Computed values

HSE gives the K₂AuCoO₄(010) surface (Amm2) (4.4 Å thin film) a highest spin magnetic moment among all atomic sites of 1.735 μB.

HISS gives the MnSe₂O₅(001) surface (C2/c) (7.6 Å thin film) a highest spin magnetic moment among all atomic sites of 4.470 μB.

PBEsol+U gives CmO (Fm3̄m) (remark: not the ground state) a highest spin magnetic moment among all atomic sites of 6.472 μB.

GGA-PBEsol gives Cs_K in K₂LiNiF₆ (Fm3̄m) (1 out of 6) a highest spin magnetic moment among all atomic sites of 0.887 μB.

GGA-PBEsol predicts that Bi_S (site 2 of 4) in SrB₂S₄ (Cc) (1 out of 24) (remark: doubtful: the result may have an error that comes from the set-up or the analysis) has a highest spin magnetic moment among all atomic sites of 0.177 μB.

LDA gives Cr₃Mn₃O₈ (C2/m) (remark: not the ground state; doubtful: the moment doesn't fit the electron count, so bands are partly filled on this k-mesh) a highest spin magnetic moment among all atomic sites of 4.249 μB.

HSE12 predicts that the Mn₄Co₃Ni(100) surface (I4/mmm) (10.0 Å thin film) has a highest spin magnetic moment among all atomic sites of 4.027 μB.

PBEsol+U predicts that Sb substituting for Al in RuAl2 (Fddd) (1 in 16) has a highest spin magnetic moment among all atomic sites of 0.018 μB.

r²SCAN predicts that P_O (site 1 of 4) in mullite-type Bi₂Fe₄O₉ (1 out of 18) (remark: not the ground state) has a highest spin magnetic moment among all atomic sites of 4.045 μB.

HSE predicts that a (0001) slab of TaNi₃ (thickness of about 13 Å, with substitution of the outermost Ni by Fe) has a highest spin magnetic moment among all atomic sites of 2.765 μB.

r2SCAN+D3(BJ)-ATM predicts that Si_Bi in LaBiAl₂O₆ (Imm2) (1 out of 4) (remark: doubtful: the result may have an error that comes from the set-up or the analysis) has a highest spin magnetic moment among all atomic sites of 0.195 μB.

optPBE-vdW gives the (110) surface of MnAlSi (I4mm) (4.2 Å film) a highest spin magnetic moment among all atomic sites of 1.973 μB.

AM05 gives the (001) surface of monoclinic wolframite-type CuWO4 (P2/c) (10.0 Å film) (remark: not the ground state; doubtful: the smearing may have much effect on the result) a highest spin magnetic moment among all atomic sites of 0.010 μB.

r2SCAN+rVV10 predicts that PbFe₂HfO₆ (Pmn2₁) (remark: not the ground state) has a highest spin magnetic moment among all atomic sites of 4.043 μB.

WC predicts that VGeO₄ (I4₁md) has a highest spin magnetic moment among all atomic sites of 0.960 μB.

GGA-PBEsol gives the BaGd₂PdO₅(101) surface (P4/mbm) (8.7 Å thin film) a highest spin magnetic moment among all atomic sites of 6.842 μB.

HSE12s gives VCdI₄ (C2/m) a highest spin magnetic moment among all atomic sites of 2.704 μB.

HSE gives the (010) surface of Ca3FeN3 (Cmcm) (9.9 Å film) a highest spin magnetic moment among all atomic sites of 2.542 μB.

GGA-PBEsol gives the (010) surface of GdO2 (C2/m) (7.8 Å film) a highest spin magnetic moment among all atomic sites of 6.834 μB.

HISS gives the BaY₂NiO₅(100) surface (Immm) (3.7 Å thin film) (remark: not the ground state) a highest spin magnetic moment among all atomic sites of 1.721 μB.

LC-ωPBE predicts that I substituting for Se (3-fold site) in Na2TaVSe4 (P-6m2) (1 in 16) has a highest spin magnetic moment among all atomic sites of 2.366 μB.

HSE gives MoGaO₃ (C2/c) (remark: not the ground state) a highest spin magnetic moment among all atomic sites of 1.993 μB.

rMS-RPBEl gives the KMoPO₅Cl(100) surface (P4/nmm) (9.7 Å thin film) a highest spin magnetic moment among all atomic sites of 0.859 μB.

r²SCAN gives MnScBiFeO₆ (R3) a highest spin magnetic moment among all atomic sites of 3.573 μB.